{"formula": "hexagonal Cu2Ra", "sg": "P6/mmm", "xc": "r2SCAN", "formation energy [eV per atom]": 0.10}
{"formula": "hexagonal Be3Li4Na3Cl13", "sg": "P6_3", "xc": "PBEsol", "formation energy [eV per atom]": -1.70}
{"formula": "tetragonal SnNb3H2", "sg": "P4_2/mmc", "xc": "r2SCAN", "formation energy [eV per atom]": -0.29}
{"formula": "triclinic Nb4Na2O11", "sg": "P1", "xc": "r2SCAN", "formation energy [eV per atom]": -2.79}
{"formula": "orthorhombic SnZr5", "sg": "Cmmm", "xc": "r2SCAN", "formation energy [eV per atom]": -0.25}
{"formula": "tetragonal Cu2Pt4IrRh2", "sg": "I4mm", "xc": "r²SCAN+rVV10", "formation energy [eV per atom]": -0.09}
{"formula": "NaYHg2", "sg": "Fm-3m", "xc": "r2SCAN", "formation energy [eV per atom]": -0.40}
{"formula": "tetragonal Pd2RhScH2", "sg": "I-4m2", "xc": "PBEsol", "formation energy [eV per atom]": -0.61}
{"formula": "monoclinic PtCo2SrO6", "sg": "C2/m", "xc": "r2SCAN", "formation energy [eV per atom]": -1.56}
{"formula": "orthorhombic SrLiN2", "sg": "Amm2", "xc": "r2SCAN", "formation energy [eV per atom]": -0.43}
{"formula": "trigonal AlCaLi6Si", "sg": "P3m1", "xc": "r2SCAN", "formation energy [eV per atom]": -0.18}
{"formula": "monoclinic SiS2 (silicon(IV) sulfide)", "sg": "P2_1/c", "expt.": "SiS2 (Ibam): formation enthalpy -0.8658 eV/atom (298 K)", "xc": "vdW-DF-cx", "formation energy [eV per atom]": -0.67}
{"formula": "rhombohedral KGe2As2", "sg": "R-3m", "xc": "r²SCAN+rVV10", "formation energy [eV per atom]": -0.21}
{"formula": "tetragonal Al6TaTi", "sg": "P4/mmm", "xc": "r2SCAN", "formation energy [eV per atom]": -0.40}
{"formula": "KSeO2Cl", "sg": "P21/m", "xc": "r2SCAN", "formation energy [eV per atom]": -1.29}
{"formula": "CsCl-type rhodium monosilicide", "expt.": "RhSi (P213): formation enthalpy -122.17 kJ/mol", "xc": "PBEsol", "formation energy [eV per atom]": -0.62}